{"formula": "AuNi2Pt3", "sg": "P4/mmm", "case": "(110) facet, 5.8 Å slab", "xc": "v2-sregTM", "remark": "doubtful", "work function [eV]": 5.38}
{"formula": "Cu2RuY8", "case": "(110)-oriented slab, thickness t ≈ 10 Å (ordered-cell indices)", "xc": "DFT (r2SCAN)", "work function [eV]": 3.00}
{"formula": "Mo8W2Nb", "sg": "C2/m", "case": "(100) facet, 11.2 Å slab", "xc": "r2SCAN+SOC", "work function [eV]": 3.95}
{"formula": "Mn3LaGe2", "sg": "P63/mmc", "case": "(10-10) facet, 3.5 Å slab", "xc": "hybrid DFT (HSE06)", "work function [eV]": 3.93}
{"formula": "AgSr4", "sg": "I4/m", "case": "(101) facet, 11.2 Å slab", "xc": "DFT (r2SCAN)", "work function [eV]": 2.48}
{"formula": "Ga4Sr3", "sg": "Immm", "case": "(100) facet, 10.7 Å slab", "xc": "SOGGA", "work function [eV]": 2.95}
{"formula": "AlZn4La5", "sg": "P4/mmm", "case": "(110) facet, 10.4 Å slab", "xc": "r2SCAN+SOC", "work function [eV]": 2.89}
{"formula": "Mg2Sr3Ba3", "sg": "Immm", "case": "(010) facet, 8.9 Å slab", "xc": "SG4", "work function [eV]": 2.47}
{"formula": "WIr", "sg": "P4/mmm", "case": "(110) surface, 5.8 Å film", "xc": "WC", "work function [eV]": 4.90}
{"formula": "Mo4W2Ta", "sg": "I4mm", "case": "(110) facet, 8.9 Å slab", "xc": "DFT-PBEsol", "work function [eV]": 4.73}
{"formula": "Al7Ta6", "sg": "R-3m", "case": "(10-11) facet, 13.1 Å slab", "xc": "HISS", "work function [eV]": 4.01}
{"formula": "Bi2Pd4Sr", "case": "(001)-oriented slab, around 11 Å in thickness, indices relative to the ordered structure's axes, outermost Bi exchanged for Sb", "xc": "DFT-PBEsol", "work function [eV]": 3.98}